According to r2SCAN+SOC, the $\mathrm{Hf_{Ta}}$ (q = 0) defect in HfTaB$_{4}$ in P6/mmm (54-atom supercell) has a near-Fermi-level density of states (DOS, window half-width ≈ 0.4 eV) of 0.205 states/eV per atom.

At the DFT (r2SCAN) level, Co$_{2}$HfSi$_{2}$ in Fmmm shows a near-Fermi-level density of states (DOS, window half-width ≈ 0.4 eV) of 0.476 states/eV per atom.

At the HSEsol level, the $\mathrm{Cd_{Y}}$ defect in Y$_{2}$BiO$_{2}$ in I4/mmm (dopant: Cd, 25%) shows a near-Fermi-level density of states (DOS, window half-width ≈ 0.4 eV) of 0.165 states/eV per atom.

At the hybrid DFT (HSE06) level, the $\mathrm{Cd_{In}}$ defect (next to 12 In) in In$_{7}$Al in Fm$\bar{3}$m (site fraction 1/28) (remark: doubtful) shows a near-Fermi-level density of states (DOS, window half-width ≈ 0.4 eV) of 0.525 states/eV per atom.

According to hybrid DFT (HSE06), Sc$_{4}$AuGa$_{3}$ in P4/mmm has a near-Fermi-level density of states (DOS, window half-width ≈ 0.4 eV) of 0.449 states/eV per atom.

At the DFT (LDA) level, the $\mathrm{v_{Y}}$ (q = 0) defect (7-fold site) in Y$_{4}$Ir$_{4}$Ga in C2/m (27-atom supercell) shows a near-Fermi-level density of states (DOS, window half-width ≈ 0.4 eV) of 0.582 states/eV per atom.

At the DFT (r2SCAN) level, the $\mathrm{Pb_{Sr}}$ defect in Sr$_{6}$TaO$_{8}$ in Fm$\bar{3}$m (site fraction 1/12) shows a near-Fermi-level density of states (DOS, window half-width ≈ 0.4 eV) of 0.054 states/eV per atom.

At the DFT-PBEsol level, Sc6InAl5 in Immm shows a near-Fermi-level density of states (DOS, window half-width ≈ 0.4 eV) of 0.550 states/eV per atom.

At the GFN1-xTB (tight binding) level, a neutral Mo-on-W antisite in NbW2MoS8 in Imm2 (24-atom cell) shows a near-Fermi-level density of states (DOS, window half-width ≈ 0.4 eV) of 0.381 states/eV per atom.

According to optB88-vdW, the $\mathrm{v_{Ca}}$ (q = 0) defect (site 1 of 2) in Ca$_{2}$Au$_{2}$PSb in P3m1 (24-atom supercell) (remark: doubtful) has a near-Fermi-level density of states (DOS, window half-width ≈ 0.4 eV) of 0.271 states/eV per atom.

According to WC, Ti$_{5}$Si$_{2}$N$_{3}$ in Immm has a near-Fermi-level density of states (DOS, window half-width ≈ 0.4 eV) of 0.648 states/eV per atom.

At the hybrid DFT (HSE06) level, the $\mathrm{Pd_{Ag}}$ defect in MgAgSn in I4/mmm (site fraction 1/10) shows a near-Fermi-level density of states (DOS, window half-width ≈ 0.4 eV) of 0.302 states/eV per atom.

According to mTASK, the $\mathrm{Pt_{Ni}}$ defect (4-fold site) in Ca$_{2}$Ni$_{3}$ZnSi$_{4}$ in C222 (site fraction 1/9) has a near-Fermi-level density of states (DOS, window half-width ≈ 0.4 eV) of 0.369 states/eV per atom.

At the r2SCAN+D3(BJ) level, PtPdSe$_{4}$ in C2/m shows a near-Fermi-level density of states (DOS, window half-width ≈ 0.4 eV) of 0.195 states/eV per atom.

At the SOGGA level, a neutral Pt-on-Si antisite in YPtSi in Pnma (24-atom cell) shows a near-Fermi-level density of states (DOS, window half-width ≈ 0.4 eV) of 0.476 states/eV per atom.

At the r2SCAN+SOC level, the $\mathrm{Mg_{Pt}}$ defect (next to 2 Cu and 10 Pt) in Pt$_{7}$Cu in Fm$\bar{3}$m (site fraction 1/28) shows a near-Fermi-level density of states (DOS, window half-width ≈ 0.4 eV) of 0.989 states/eV per atom.

According to r2SCAN+rVV10, FePd$_{7}$ in Fmmm has a near-Fermi-level density of states (DOS, window half-width ≈ 0.4 eV) of 0.876 states/eV per atom, a near-E$_{F}$ spin polarization of -33.36 % and a maximum spin magnetic moment on a single atom of 3.602 Bohr magnetons.

According to DFT-PBEsol, the $\mathrm{Pt_{Ta}}$ (q = 0) defect in TaMnPt$_{2}$ in P4/mmm (32-atom supercell) has a near-Fermi-level density of states (DOS, window half-width ≈ 0.4 eV) of 0.532 states/eV per atom, a near-E$_{F}$ spin polarization of -24.60 %, a total spin moment per cell of 19.55 Bohr magnetons and a maximum spin magnetic moment on a single atom of 2.947 Bohr magnetons.

According to DFT-PBEsol, La2GaAl7 in P-4m2 has a near-Fermi-level density of states (DOS, window half-width ≈ 0.4 eV) of 0.487 states/eV per atom.

According to hybrid DFT (HSE06), Nb4NiPt in P4mm has a near-Fermi-level density of states (DOS, window half-width ≈ 0.4 eV) of 0.669 states/eV per atom and an alloy formation enthalpy from the P4/nmm parent compounds Nb$_{2}$Pt and Nb$_{2}$Ni of -9.868 meV atom⁻¹.

According to DFT-PBEsol, Pd8As2P in C2/m has a near-Fermi-level density of states (DOS, window half-width ≈ 0.4 eV) of 0.355 states/eV per atom, a shear modulus (VRH average) of 27.32 GPa, a Young's modulus (Voigt–Reuss–Hill average) of 77.87 GPa, a VRH Poisson's ratio of 0.425, a longitudinal wave speed c$_{L}$ in a polycrystal of 4.448 km/s and a speed of sound (shear waves, polycrystal) of 1.605 km/s.

At the BLYP level, rock-salt TaC in Fm$\bar{3}$m shows a near-Fermi-level density of states (DOS, window half-width ≈ 0.4 eV) of 0.326 states/eV per atom.

According to HISS, the $\mathrm{Mn_{Al}}$ defect in CaF2-type PtAl$_{2}$ (site fraction 1/16) has a near-Fermi-level density of states (DOS, window half-width ≈ 0.4 eV) of 0.323 states/eV per atom, a near-E$_{F}$ spin polarization of 0.09 %, a total spin moment per cell of 4.429 Bohr magnetons and a maximum spin magnetic moment on a single atom of 4.441 Bohr magnetons.

At the r2SCAN-L level, N substituting for B in Cr2NiB2 in P4/mbm (1 in 16) shows a near-Fermi-level density of states (DOS, window half-width ≈ 0.4 eV) of 0.775 states/eV per atom.

According to MGGAC, Al substituting for Ge in Zr3Fe3NiGe2 in P31m (1 in 6) has a near-Fermi-level density of states (DOS, window half-width ≈ 0.4 eV) of 0.672 states/eV per atom, a near-E$_{F}$ spin polarization of -28.14 %, a total spin moment per cell of 22.95 Bohr magnetons and a maximum spin magnetic moment on a single atom of 2.949 Bohr magnetons.

At the DFT-PBEsol level, the $\mathrm{v_{C}}$ (q = 0) defect (site 1 of 6) in Al$_{4}$HfZr$_{2}$C$_{6}$ in R3m (52-atom supercell) shows a near-Fermi-level density of states (DOS, window half-width ≈ 0.4 eV) of 0.096 states/eV per atom.

According to r2SCAN+rVV10, the $\mathrm{v_{Si}}$ (q = 0) defect in Ti$_{2}$SiGe$_{3}$ in C222 (36-atom supercell) has a near-Fermi-level density of states (DOS, window half-width ≈ 0.4 eV) of 0.445 states/eV per atom.

At the DFT-PBEsol level, Pt substituting for Ca in CaCuO2 in P4/mmm (1 in 8) shows a near-Fermi-level density of states (DOS, window half-width ≈ 0.4 eV) of 0.326 states/eV per atom.

At the hybrid DFT (HSE06) level, the $\mathrm{v_{Sc}}$ (q = 0) defect (site 3 of 3) in Sc$_{5}$AsTe$_{5}$ in C2/m (33-atom supercell) shows a near-Fermi-level density of states (DOS, window half-width ≈ 0.4 eV) of 0.258 states/eV per atom.

At the DFT (r2SCAN) level, the $\mathrm{B_{Se}}$ defect in Ta$_{2}$Se in P4/nmm (site fraction 1/8) shows a near-Fermi-level density of states (DOS, window half-width ≈ 0.4 eV) of 0.416 states/eV per atom.

According to DFT (r2SCAN), the $\mathrm{v_{Ag}}$ (q = 0) defect (site 1 of 3) in BaAg$_{12}$ in C2/m (26-atom supercell) has a near-Fermi-level density of states (DOS, window half-width ≈ 0.4 eV) of 0.272 states/eV per atom.

At the AM05 level, Au substituting for Si (site 2 of 3) in Fe11Si5 in Pm-3m (1 in 10) shows a near-Fermi-level density of states (DOS, window half-width ≈ 0.4 eV) of 0.966 states/eV per atom, a near-E$_{F}$ spin polarization of -6.53 %, a total spin moment per cell of 33.44 Bohr magnetons and a maximum spin magnetic moment on a single atom of 2.657 Bohr magnetons.